DFT results

* Ca4BiSbO (I4mm, tetragonal): r2SCAN+rVV10 rms thermal displacement of O atoms parallel to c at 298 K 0.169 angstrom, rms vibrational amplitude of oxygen in a direction perpendicular to c at 298 K 0.081 angstrom
* Zr2Fe (I4/mcm, tetragonal): r²SCAN pressure coefficient of the highest-frequency mode 2.7 cm-1/GPa, Grüneisen constant of the highest-frequency vibration 1.32, lowest mode Grüneisen constant from 50 cm-1 upwards 0.4, K 101 GPa